Calculated properties

With r2SCAN, we obtain for vacancy-assisted La migration in Al1 C1 V2 [P63/mmc, no. 194] (on the Al sublattice, in a pair with one Al vacancy) a μ(La) at the transition state of 0 μB, a transition-state relaxation volume of 14.8 Å^3, a nearest lanthanum-vanadium distance at the transition state of 2.63 angstrom and a nearest lanthanum-aluminum distance at the transition state of 2.96 angstrom. With DD-PBE0 on HSE06 geometries, we obtain for a Zr_Hf-H_i pair in m-HfO2 (charge 0, spin 1/2, about C1 symmetry, nucleus: Hf with 7 O at 2.05 to 2.25 Å, 3.53 Å from the atom with the most spin) (remark: hardly checked against measurements for such a metal; this charge is never the stable one; the isotropic part lacks core polarization) a Hf-177 isotropic HFCC of 11.7 MHz and a ¹⁷⁷Hf dipolar HFC A_dip (A∥ = A_iso + 2A_dip) of -0.35 MHz. With RPBE//rev-vdW-DF2, we obtain for the reaction SiH4* → SiH3* + H* on Si-terminated tetragonal MoSi2(112) precovered with 1.8 C6H6 per nm² (1.65 nm² cell) (remark: the reactant is unbound in this method, so this means little) a forward activation barrier from the adsorbed reactant of 0.54 eV. Calculations on the aqueous cleavage of the Ti-N bond of TiF3-NHTi(OH)3 (a cluster model of the oxidised surface of a nitride of Ti) by H2O2 (keeping its O-O bond) (3 further explicit waters, etchant at 1 mol/L, a path on which the metal first binds the new group) with ωB97M-V/SMD//B3LYP-D4 (remark: this method missed its lab check; the change with temperature is unreliable; the metal has fewer neighbors than in many solids, so may react far more easily than its film; the metal may hold too few waters; ωB97M-V's barriers on metals are below measured ones; forms with a further bridge, which can be much lower, were left out) yield a maximum Gibbs energy rise from the reactants or any minimum to a later transition state at 80 °C of 32.0 kJ mol⁻¹ and a log10 of the per-bond transition state theory rate in s⁻¹ at 80 °C in 1 M etchant of 8.1. With dielectric-dependent r²SCAN hybrid on r²SCAN geometries, we obtain for C substituting for Sb at the Sb core of a 30° Shockley partial in Al1 Sb1 [F-43m, no. 216] (Burgers vector 1/6⟨112⟩, line along ⟨110⟩, glide plane (111), core structure: glide set, with its core atoms paired along the line, one defect per 17.5 Å of line) (remark: the same calculation in r2SCAN missed its lab check in Si; includes the potential of a charged line, which depends on the cell) a defect–dislocation binding energy for q = -1, positive for attraction of 0.76 eV. Calculations on an O atom (bonded to 2 In, 1 Ga and 1 Zn; 3.18 Å from the defect) at an O vacancy (charge 0; the missing O was bonded to 2 In and 1 Zn; nearest metals In at 1.7 Å, In at 1.9 Å, Zn at 2.0 Å, Zn at 2.9 Å and Ga at 3.6 Å) in amorphous phase of In-Ga-Zn-O with 2:1:2 cation stoichiometry with LAK on r²SCAN geometries (remark: such values missed their lab check; a learned potential made the glass) yield a ¹⁷O quadrupolar coupling constant C_Q of 3.10 MHz. With ωB97M-V//ωB97X-D3(BJ), we obtain for the Zn(C2H4)(C2H5) + NH3 abstraction channel of the gas-phase Zn(C2H5)2 + NH2 reaction (remark: this method missed its lab check on activation energies) an activation enthalpy at 298 K relative to the separated reactants on the doublet surface of -24.3 kJ mol⁻¹. With harmonic transition-state theory on RPBE//rev-vdW-DF2, we obtain for AlHF2* → AlHF* + F* on Pt(111) (remark: no saddle was found on the path) a log10 of the forward rate coefficient in s⁻¹ at 200 °C of 0.4, a log10 of the forward rate coefficient in s⁻¹ at 300 °C of 2.7, a log10 of the forward rate coefficient in s⁻¹ at 400 °C of 4.4, a 300 °C reverse rate constant per site at unit coverages, log10(k/s⁻¹) of 12.7 and a log10 of the reaction probability per gas-surface collision at 300 °C of -11.2. Calculations on a surface In atom (bonded to 4 O, and to 2 F of the adsorbate; 1.0 Å below the adsorbate-free surface's top heavy atom) beside reacted WF6 (split into F5W (on In and O) and F (on In)) on bare bixbyite In2O3(111) (coverage 0.56 per nm²) with PBEsol ΔSCF on r²SCAN+rVV10 geometries (remark: its lab check passed, but had no case like this; other products may be lower) yield an In 3d5/2 CLS relative to the substrate component of 0.41 eV. Calculations on O2* dissociation to 2 O* on CO/Ru(0001) at a coverage of 9.8 CO/nm² (1.02 nm² surface supercell) with r²SCAN+rVV10//rev-vdW-DF2 (remark: not checked against measurements) yield a Δ_rE for separately adsorbed species of -3.44 eV. With r2SCAN, we obtain for an O atom (bonded to 3 Ga; 2.87 Å from the defect) at an O vacancy (charge 0; the missing O was bonded to 2 Ga and 1 Zn; nearest metals Ga at 1.6 Å, Ga at 1.6 Å, Zn at 2.3 Å, Ga at 2.9 Å and Ga at 3.2 Å) in amorphous Ga-Zn oxide (Ga:Zn = 5:1) (remark: such values missed their lab check; a learned potential made the glass) a ¹⁷O quadrupolar coupling constant C_Q of 6.18 MHz and a quadrupolar asymmetry parameter η_Q of 0.38. Calculations on the gas-phase dissociative ionization e⁻ + TeCl(NEt2) → Te(NEt2)⁺ + Cl + 2 e⁻ with ωB97M-V//ωB97X-D3(BJ) (remark: not checked against measurements; a ground state's spin is unsure; spin-contaminated) yield a thermochemical threshold E_th(0 K) of 10.07 eV. Calculations on a Mn_Ga-H_i pair in alpha-GaN (charge +1, spin 2, about Cs symmetry, nucleus: Ga with 4 N at 1.92 to 1.99 Å, 2.78 Å from the atom with the most spin) with PBEsol on HSE06 geometries (remark: the isotropic part lacks core polarization) yield an A_iso(⁶⁹Ga) of 16.2 MHz and a b(⁶⁹Ga) (axial hf term, A∥ = a + 2b) of 1.22 MHz. Calculations on the band of the scissor of SiH2 bonded to two Si (mixed with the antisymmetric deformation of SiH3 bonded to Si; one mode per cell) at the reacting site after the step Si2H6(g) → Si2H5* + H* (at the two atoms of one dimer (bare Si and bare Si)) on clean Si0.5Ge0.5(001)-2×1 (2.5 nm² supercell) with PBEsol (remark: not checked against measurements; the product may have lower forms) yield a surface-normal component of the infrared intensity per cell of 1.1 km/mol. With HISS, we obtain for Pt_Zr in monoclinic ZrO2 [P21/c, no. 14] (total spin moment of 1 μB in the -3 charge state and 0 μB in the -4 charge state, with a metastable structure in the -4 charge state) (remark: one charge is never the lowest (negative U); it has rearranged away from the named sites; a lower electronic state was found; such values missed their lab check) a relaxation energy in charge state -3, from the equilibrium geometry of charge state -4 of 1.57 eV, a Huang–Rhys S of the final charge state -3 after a vertical transition at the geometry of charge state -4 of 73, an effective phonon frequency ħΩ for charge state -3 in the -3/-4 configuration coordinate diagram of 19 meV, a relaxation energy in charge state -4, from the equilibrium geometry of charge state -3 of 1.71 eV, a Huang–Rhys S of the final charge state -4 after a vertical transition at the geometry of charge state -3 of 70 and an effective phonon frequency ħΩ for charge state -4 in the -3/-4 configuration coordinate diagram of 22 meV. Calculations on P at an Ru site in a-Ru50Ti50 (mean value over the sites sampled) with r2SCAN (remark: not checked against measurements; a learned potential made the glass) yield an energy of substitution with P and Ru chemical potentials taken from the bulk elements of -1.38 eV. Calculations on an O atom (bonded to 1 In and 3 Zn; 3.17 Å from the defect) at an O vacancy (charge +2; the missing O was bonded to 1 In and 2 Zn; nearest metals Zn at 2.0 Å, Zn at 2.1 Å, In at 2.2 Å, Zn at 3.4 Å and Zn at 3.6 Å) in non-crystalline In-Zn oxide of metal composition In:Zn = 1:1 with HSE06 on r²SCAN geometries (remark: such values missed their lab check; a learned potential made the glass) yield a ¹⁷O quadrupolar coupling constant C_Q of -1.37 MHz. With PBE0-D3(BJ)//ωB97X-D3(BJ), we obtain for the gas-phase dissociative ionization e⁻ + Zr(NMe2)(OH)3 → Zr(OH)3 + NMe2⁺ (rearranged) + 2 e⁻ (remark: not checked against measurements) a thermochemical threshold E_th(0 K) of 9.44 eV. Calculations on an O atom (bonded to 2 Ga and 1 Zn; 3.17 Å from the defect) at an O vacancy (charge 0; the missing O was bonded to 1 In and 2 Ga; nearest metals Ga at 1.6 Å, Ga at 1.6 Å, In at 2.9 Å, Ga at 3.1 Å and Zn at 3.1 Å) in amorphous phase of In-Ga-Zn-O with 1:2:1 cation stoichiometry with HSE06 on r²SCAN geometries (remark: such values missed their lab check; a learned potential made the glass) yield a ¹⁷O quadrupolar coupling constant C_Q of -4.98 MHz. With RPBE//rev-vdW-DF2, we obtain for atomic Cl adsorbed on Si-terminated MnP-type RhSi(011) (axes b < a < c) precovered with 12.6 Si per nm² (1.58 nm² surface supercell) (remark: the same calculation in rev-vdW-DF2 missed its lab check on clean surfaces; the surface itself rearranges; the search may have missed a lower arrangement of the layer) an adsorption energy (negative values indicate binding) of -3.21 eV and an E_ads − E_ads(clean surface), positive if weaker of 0.09 eV. Calculations on an Al atom (bonded to 4 O at 1.76 to 2.02 Å and 1 S at 2.26 Å; bonded to the added S; 0.1 Å into the amorphous InGa3Zn2O8 from the interface) at an O vacancy with added S (charge 0; 0.6 Å into the amorphous Al2O3 from the interface) in a stack of amorphous Al2O3 on amorphous InGa3Zn2O8 with HSE06 ΔSCF (remark: atoms' shifts narrowly missed their lab check; one small model of the interface; includes a wider rearrangement of the stack; the frozen core made Al's shifts 12% off in test molecules; includes this model's interface dipole) yield an Al 2p XPS peak shift toward higher binding energy from the average position inside the amorphous Al2O3 before the defect is introduced of -0.50 eV. With r²SCAN on r²SCAN+rVV10 geometries, we obtain for a free-standing (111) slab of nonpolar orthorhombic (Pbcn) Hf0.5Zr0.5O2 with 5 cation layers (alternating Hf/Zr planes, 2 F substituting for each of 2 O per 48 Å² per side, indexed to a 4.9 × 5.7 × 5.2 Å cell) (remark: not checked against measurements; the bare film is only metastable) a ΔE_rxn per O exchanged for 2 F (clean-slab reference, HF consumed, H2O formed, negative if favored) of -2.534 eV. With DD-r²SCAN, we obtain for Mo_Sn in rutile SnO2 [P42/mnm, no. 136] (net magnetization 1 μB (q = +1), 2 μB (q = 0)) (remark: such barriers missed their lab check, and real ones can be far lower) a classical barrier for electron capture at charge state +1 (configuration-coordinate diagram) of 0.00 eV, a nonradiative electron capture barrier in the Marcus approximation, charge state +1 before capture of 0.00 eV, a height of the crossing point above the initial-state minimum in the configuration coordinate diagram, hole capture at q = 0 of 1.27 eV and an E_b (Marcus), hole capture, q = 0 of 1.25 eV. With optB88-vdW//rev-vdW-DF2, we obtain for the reaction Al(Me-amd)I* → Al(Me-amd)* + I* on Al-terminated Ni2Al3(10-11) (Me-amd: N,N'-dimethylacetamidinate) (remark: this method puts whole depositions too far uphill) a Δ_rE for separately adsorbed species of 0.09 eV.